Calculated properties

the first transition state in the aqueous cleavage of the Si-O bond of Si(OSiH3)(OH)2-OH (a cluster model of SiO2) by OH⁻, 3 further explicit waters, etchant at 1 mol/L, associative path; at this point: Si-O forms by B3LYP-D4/C-PCM => r(Si–O_leaving) 1.657 Å, imaginary-mode frequency ν_i (magnitude) 178 cm⁻¹, Si-O distance (forming bond) 2.398 Å, attack angle relative to the bond to the leaving group 80 °
reactant complex of the gas-phase ligand exchange Cu(dmap)2 + SiH2Cl2 → CuH(dmap) + SiHCl2OCH(CH2N(CH3)2)(CH3), doublet; dmap: 1-dimethylamino-2-propoxide by ωB97X-D3(BJ) => separation of the silicon and oxygen atoms between which the reaction forms a bond 1.88 Å, Mayer bond order for the silicon–oxygen bond established in the course of the reaction 0.59
second saddle point along the reaction coordinate for Si–O cleavage by HF2⁻ in water (SiO2 modeled as a SiF3-OSiH3 cluster), 2 further explicit waters, etchant at 1 mol/L, associative path; at this point: Si-F forms and H transfer by B3LYP-D4/C-PCM => r(Si–O_leaving) 1.673 Å, imaginary-mode frequency ν_i (magnitude) 104 cm⁻¹, Si-F distance (forming bond) 2.263 Å, attack angle relative to the bond to the leaving group 180 °
the third transition state in the aqueous cleavage of the Si-O bond of Si-OH at a bridgehead of the cage Si(OSiH2O)3SiH (a cluster model of SiO2) by water, 3 further explicit waters, in pure water, associative path; at this point: 2 H transfers by B3LYP-D4/C-PCM => r(Si–O_leaving) 1.779 Å, imaginary-mode frequency ν_i (magnitude) 653 cm⁻¹
TS2 of the aqueous SiF3-OSi(OH)3 + H2O reaction (Si–O cleavage, cluster model of SiO2), 1 further explicit water, in pure water, associative path; at this point: H transfer by B3LYP-D4/C-PCM => r(Si–O_leaving) 1.633 Å, imaginary-mode frequency ν_i (magnitude) 60 cm⁻¹
second TS in the aqueous Si-O bond-breaking reaction between HF and the Si(GeH3)3-OH cluster model of SiGe, 3 further explicit waters, etchant at 1 mol/L, associative path; at this point: Si-O breaks and 2 H transfers by B3LYP-D4/C-PCM => r(Si–O_leaving) 1.890 Å, imaginary-mode frequency ν_i (magnitude) 414 cm⁻¹
the intermediate in the aqueous cleavage of the Si-O bond of Si(CH3)2(OH)-OSi(OH)3 (a cluster model of a low-k organosilicate) by two HF, 3 further explicit waters, etchant at 1 mol/L, its parts already together, associative path; at this point: adduct by B3LYP-D4/C-PCM => r(Si–O_leaving) 1.653 Å, internuclear separation R(Si–F) of the new bond 1.806 Å, angle between the newly bound group and the leaving group at the reaction center 91 °
second transition state in the aqueous cleavage of the Si-O bond of Si(OH)2F-OH by H2PO4⁻, 3 further explicit waters, etchant at 1 mol/L, associative path; at this point: Si-O breaks and H transfer by B3LYP-D4/C-PCM => r(Si–O_leaving) 1.855 Å, imaginary-mode frequency ν_i (magnitude) 809 cm⁻¹
transition state 1 of aqueous acid hydrolysis by H3O⁺ cleaving the Si-O bond of SiF3-OSiH3, modelling SiO2, 4 further explicit waters, etchant at 1 mol/L, associative path; at this point: Si-O forms by B3LYP-D4/C-PCM => r(Si–O_leaving) 1.598 Å, imaginary-mode frequency ν_i (magnitude) 151 cm⁻¹, Si-O distance (forming bond) 2.194 Å, attack angle relative to the bond to the leaving group 82 °
transition state of the gas-phase ligand exchange Cu(acac)2 + SiH2I2 → Cu(acac)I + SiH2IOC(CH3)(CHC(CH3)(O)), doublet path; acac: acetylacetonate by ωB97X-D3(BJ) => Si-O distance (forming bond) 2.61 Å, forming-bond Si-O Mayer BO 0.10
the second transition state in the aqueous cleavage of the Si-O bond of Si(OH)3-OSi(CH3)3 (a cluster model of a silylated oxide or low-k film) by water, 3 further explicit waters, in pure water, associative path; at this point: H transfer by B3LYP-D4/C-PCM => r(Si–O_leaving) 1.812 Å, imaginary-mode frequency ν_i (magnitude) 358 cm⁻¹
first intermediate on the reaction path for Si–O cleavage by OH⁻(aq) in SiO2 modeled as the SiF3-OSi(OH)3 cluster, 4 further explicit waters, etchant at 1 mol/L, associative path; at this point: adduct by B3LYP-D4/C-PCM => r(Si–O_leaving) 1.621 Å
third transition state in the aqueous cleavage of the Si-O bond of Si(OSiH3)2(CH3)-OSiH3 (a cluster model of a low-k organosilicate) by water (helped by F⁻), 3 further explicit waters, etchant at 1 mol/L, associative path; at this point: Si-O breaks and H transfer by B3LYP-D4/C-PCM => r(Si–O_leaving) 2.057 Å, imaginary-mode frequency ν_i (magnitude) 102 cm⁻¹
the third intermediate in the aqueous cleavage of the Si-O bond of Si(NH2)3-OSiH3 (a cluster model of silicon oxynitride) by H3PO4 with H3O⁺, 3 further explicit waters, etchant at 1 mol/L, its parts already together, associative path; at this point: adduct by B3LYP-D4/C-PCM => r(Si–O_leaving) 1.714 Å
second transition state in the aqueous cleavage of the Si-O bond of SiH(SiH3)2-OH (a cluster model of silicon) by water, 3 further explicit waters, in pure water, associative path; at this point: H transfer by B3LYP-D4/C-PCM => r(Si–O_leaving) 1.787 Å, imaginary-mode frequency ν_i (magnitude) 498 cm⁻¹
first transition state in the aqueous cleavage of the Si-O bond of Si-OH at a bridgehead of the cage Si(OSiH2O)3SiH (a cluster model of SiO2) by H3PO4, 3 further explicit waters, etchant at 1 mol/L, associative path; at this point: Si-O forms by B3LYP-D4/C-PCM => r(Si–O_leaving) 1.648 Å, imaginary-mode frequency ν_i (magnitude) 106 cm⁻¹, Si-O distance (forming bond) 2.253 Å, attack angle relative to the bond to the leaving group 80 °
second transition state in the aqueous cleavage of the Si-O bond of Si(CH3)(OH)2-OSiH3 (a low-k organosilicate cluster model) by HF, 4 further explicit waters, etchant at 1 mol/L, associative path; at this point: H transfer by B3LYP-D4/C-PCM => r(Si–O_leaving) 1.884 Å, imaginary-mode frequency ν_i (magnitude) 606 cm⁻¹
first transition state in the aqueous cleavage of the Si-O bond of SiF3-OHf(OH)3 (a cluster model of a silicate of Hf) by water, 3 further explicit waters, in pure water, associative path; at this point: Si-O forms and H transfer by B3LYP-D4/C-PCM => r(Si–O_leaving) 1.582 Å, imaginary-mode frequency ν_i (magnitude) 172 cm⁻¹, Si-O distance (forming bond) 2.247 Å, attack angle relative to the bond to the leaving group 85 °
second transition state in the aqueous cleavage of the Si-O bond of Si(OH)3-OHf(OH)3 (a cluster model of a silicate of Hf) by H3PO4, 3 further explicit waters, etchant at 1 mol/L, associative path; at this point: H transfer by B3LYP-D4/C-PCM => r(Si–O_leaving) 1.661 Å, imaginary-mode frequency ν_i (magnitude) 820 cm⁻¹
first intermediate along the aqueous acid-hydrolysis pathway, with H3O⁺, for the Si-O bond of SiF3-OSi(OH)3 (SiO2 cluster), 2 further explicit waters, etchant at 1 mol/L, associative path; at this point: adduct by B3LYP-D4/C-PCM => r(Si–O_leaving) 1.633 Å
first transition state in the aqueous cleavage of the Si-O bond of Si(OH)3-OC(O)CH3 (a cluster model of deposited SiO2) by HF with H3O⁺, 3 further explicit waters, etchant at 1 mol/L, its parts already together, associative path; at this point: Si-F forms and H transfer by B3LYP-D4/C-PCM => r(Si–O_leaving) 1.712 Å, imaginary-mode frequency ν_i (magnitude) 224 cm⁻¹, Si-F distance (forming bond) 2.258 Å, attack angle relative to the bond to the leaving group 176 °
first transition state in the aqueous cleavage of the Si-O bond of Si(OSiH3)2F-OSiH3 (a cluster model of SiO2) by water (helped by acetic acid), 3 further explicit waters, etchant at 1 mol/L, associative path; at this point: Si-O forms by B3LYP-D4/C-PCM => r(Si–O_leaving) 1.621 Å, imaginary-mode frequency ν_i (magnitude) 132 cm⁻¹, Si-O distance (forming bond) 2.337 Å, attack angle relative to the bond to the leaving group 82 °